Computed values

With PBEsol, we obtain for Si: silicon with 3 B added and 4 Si removed, in charge state −1, structure 86c08f a total energy change from the initial state of -0.11 eV.
Calculations on Ge: germanium with 2 O and 1 Si added, structure 1f8617 with PBEsol yield a total energy change from the initial state of -1.95 eV.
With DFT-r2SCAN, we obtain for SiO2: α-quartz with 1 O and 1 P added, and 1 Si removed, in charge state +1, structure 44bf87 a total energy change from the initial state of -2.76 eV.
With DFT-r2SCAN, we obtain for structure 86248f of the (1C + 1O)/Ru(0001) system a total energy change from the initial state of -1.27 eV.
Calculations on HfO2: polar orthorhombic HfO2 with 1 N and 3 H added, and 1 O removed, in charge state −1, structure ccfd73 with PBEsol yield a total energy change from the initial state of -1.00 eV.
With DFT-r2SCAN, we obtain for GaN: GaN with 1 C, 1 Si and 2 H added, and 1 Ga removed, in charge state +2, structure edd58b a total energy change from the initial state of -4.18 eV.
With PBEsol, we obtain for SiC: 4H-SiC with 1 C and 2 N added, structure a892cc a total energy change from the initial state of -0.94 eV.
With PBEsol, we obtain for MgO: MgO with 1 C and 2 O added, and 2 Mg removed, in charge state −2, structure f9fd7f a total energy change from the initial state of -0.77 eV.